Simulation summary

r2SCAN+D3(BJ) predicts that Cd substituting for In (Cd_In) in Bi2Te3-type In₂Te₃ (1 out of 14) has a substitution energy of 0.44 eV.
DFT-PBEsol gives Cu substituting for Ag (Cu_Ag) in La₆AgGa (C2/m, monoclinic) (1 out of 4) a substitution energy of 0.28 eV.
DFT-PBEsol predicts that As substituting for P (As_P) in Ta₄CoP (I422, tetragonal) (1 out of 4) has a substitution energy of 1.25 eV.
r2SCAN+rVV10+SOC predicts that Y substituting for Sc in Sc2HfN2 (R-3m) (1 in 14) (remark: doubtful: it includes the strain energy of another functional's geometry) has a substitution energy of 0.59 eV.
DFT-HSE06 gives Sc substituting for Zr (Sc_Zr) in ZrNbV₄ (F4̄3m, cubic) (1 out of 4) (remark: doubtful: it includes the strain energy of another functional's geometry) a substitution energy of 0.95 eV.
rVV10 predicts that Pb substituting for S (Pb_S) in GaS (R3̄m, rhombohedral) (1 out of 14) has a substitution energy of 3.44 eV.
DFT-PBEsol predicts that Zn substituting for In (Zn_In) in Mg₉InSn₂ (P4/mmm, tetragonal) (1 out of 4) has a substitution energy of 0.44 eV.
mBEEF gives Y substituting for Nb (Y_Nb) in 2H-NbS₂ (1 out of 8) (remark: doubtful: it includes the strain energy of another functional's geometry) a substitution energy of -0.55 eV.
SevenNet-0 (machine-learned potential) predicts that N substituting for Se (N_Se) in PbSe₂ (I4/mcm, tetragonal) (1 out of 16) has a substitution energy of 2.09 eV.
MS0 predicts that In substituting for Pt (In_Pt) in fluorite-type PtAl₂ (1 out of 16) (remark: doubtful) has a substitution energy of 3.17 eV.
vdW-DF3-opt2 predicts that Zr substituting for Hf in Hf2Ni2AlSb (Fdd2) (1 in 8) has a substitution energy of -0.16 eV.
r2SCAN+rVV10 predicts that Ga substituting for Fe (Ga_Fe) in LaFeCN (P4/nmm, tetragonal) (1 out of 8) (remark: doubtful: the cells may be in different spin or electronic states, so their differences needn't come from the stated change) has a substitution energy of -0.80 eV.